Computed values

When Ga<sub>2</sub>FeAsS<sub>3</sub> (Cm, No. 8) (at the lattice parameters of Ga<sub>2</sub>AlAsS<sub>3</sub>) is calculated with r²SCAN, the density of states N(E) averaged over approximately E<sub>F</sub> ± 0.2 eV is 0.182 states/eV per atom, the spin polarisation in the vicinity of the Fermi level is -65.31 % and the max. atomic spin moment m<sub>s</sub> is 3.655 μ_B.

When Nb<sub>3</sub>Au (Pm-3n, No. 223) is calculated with r²SCAN, the density of states N(E) averaged over approximately E<sub>F</sub> ± 0.2 eV is 1.432 states/eV per atom, the polycrystalline shear modulus in the Voigt-Reuss-Hill approximation is 66.10 GPa, the Young's modulus (Voigt–Reuss–Hill average) is 178.1 GPa, the single-crystal elastic constant C11 is 355.4 GPa, the single-crystal elastic constant C12 is 113.6 GPa and the single-crystal elastic constant C44 is 43.06 GPa.

When MgYCu<sub>2</sub> (P6<sub>3</sub>/mmc, No. 194) is calculated with optB88-vdW, the density of states N(E) averaged over approximately E<sub>F</sub> ± 0.2 eV is 0.757 states/eV per atom.

We ran v2-sregTM on hexagonal PdTe and found that its density of states N(E) averaged over approximately E<sub>F</sub> ± 0.2 eV is 0.532 states/eV per atom and its average Fermi velocity is 5.606 10⁵ m/s.

We ran r²SCAN on Ni<sub>3</sub>N (P6<sub>3</sub>22, No. 182) ((10-10) biaxial strain, ε<sub>∥</sub> = +2.4%, ε<sub>⊥</sub> = 0) and found that its density of states N(E) averaged over approximately E<sub>F</sub> ± 0.2 eV is 0.611 states/eV per atom, its E<sub>strain</sub> is 15.68 meV/atom and its ⟨σ<sub>∥</sub>⟩ (tension positive) is 10.09 GPa.

We ran r²SCAN on SrCd2Bi2 (P-3m1) and found that its density of states N(E) averaged over approximately E<sub>F</sub> ± 0.2 eV is 0.048 states/eV per atom.

We ran rVV10 on NiGe (P4/nmm) and found that its density of states N(E) averaged over approximately E<sub>F</sub> ± 0.2 eV is 0.351 states/eV per atom and its average Fermi velocity is 5.421 10⁵ m/s.

We ran SOGGA on Ge3SiC4 (Pm) and found that its density of states N(E) averaged over approximately E<sub>F</sub> ± 0.2 eV is 0.195 states/eV per atom.